First-principles data

Crystal	System	Theory	Remark	Result
Cl substituting for Cu at the Σ5 (310)[001] symmetric tilt grain boundary in fcc Cu	one Cl atom per 0.20 nm² of boundary, pulled along its normal at 0 K with the lateral lattice held, 40-site bicrystal 3.6 Å across at its narrowest with boundaries 12 Å apart, strain counted from the clean bicrystal's length, tension positive	DFT-PBEsol	-	σn at ε = 0% -5.3 GPa; σn at ε = 3% 0.4 GPa; σn at ε = 6% 4.9 GPa; σn at ε = 9% 8.6 GPa; σn at ε = 12% 11.2 GPa; σn at ε = 12.75% 11.6 GPa
fcc Ag Σ9 (221)[1-10] symmetric tilt GB	pulled along its normal at 0 K with the lateral lattice held, 80-site bicrystal 5.8 Å across at its narrowest with boundaries 14 Å apart, 450 eV cutoff, strain counted from the clean bicrystal's length, tension positive	DFT-r2SCAN	not fully relaxed; a rearranged structure's, as it has already given way in part	σn at ε = 18.75% 6.0 GPa; σn at ε = 19.5% 6.1 GPa; σn at ε = 21% 6.0 GPa; σn at ε = 24% 5.5 GPa